| crystal | symmetry | theory | result |
|---|---|---|---|
| La$_{6}$In$_{2}$ON | Fm$\bar{3}$m, #225 | r2SCAN+rVV10 | V$_{zz}$(N) 0.00 ×10²¹ V/m² |
| BaSrPd2In2 | P-3m1 | r2SCAN meta-GGA | V$_{zz}$(Ba) -8.87 ×10²¹ V/m²; η$_{Q}$(Ba) 0.00; Ba NQCC (absolute value) 50.6 MHz; highest Ba NQR frequency 25.3 MHz; V$_{zz}$(Sr) -2.38 ×10²¹ V/m²; η$_{Q}$(Sr) 0.00 |